First-principles data

r²SCAN predicts that ScGe (Cmcm, no. 63) (shear strain of +3% between the [001] and [100] directions) has a density of states within about 0.2 eV of the Fermi level of 0.471 states/eV per atom, a mean Fermi velocity of 4.738 10⁵ m/s, an energy relative to the unstrained cell of 5.557 meV/atom and a shear stress of 3.127 GPa.
MACE-MPA-0 (machine-learned potential) predicts that ordered PbS0.2Te0.8 (R-3m, no. 166) has a shear modulus (Hill average) of 20.83 GPa, a Young's modulus (Hill average) of 53.14 GPa, an elastic constant C11 of 65.78 GPa, an elastic constant C12 of 22.50 GPa, an elastic constant C13 of 30.36 GPa and an elastic constant C33 of 56.87 GPa.